formula & system & theory & remark & result \\
\hline
loss of one H atom from adsorbed CH3CH2OH to the Rh(111) surface, leaving CH2CH2OH* and H*, at a CO precoverage of 9.9 per nm² & slab cell with a surface area of 1.01 nm² & rev-vdW-DF2 & this method missed its lab check on clean surfaces' barriers; any barrier to entering the layer is left out & transition-state energy referenced to the vapor-phase reactant 0.15 eV \\
MoO2Br2* → MoO2Br* + Br* on Mo(110) precovered with 10.7 H/nm² & slab cell with a surface area of 1.12 nm² & RPBE//rev-vdW-DF2 & the layer rearranges into a higher form than its reference, and a lower one may exist & transition-state energy referenced to the vapor-phase reactant -2.18 eV; E_TS(covered) − E_TS(clean), both relative to the gas phase 0.88 eV \\